DFT results

We ran rev-vdW-DF2 on gaseous AlC4Cl2H10N, the monomer of Al2(NHtBu)2Cl4 (from the crystal with space group P21/c, 2 formula units per primitive cell, hypothetical packing copied from the Ga analogue) and found that its dipole moment μ is 2.85 D and its lowest harmonic frequency ω_min is 20 cm-1.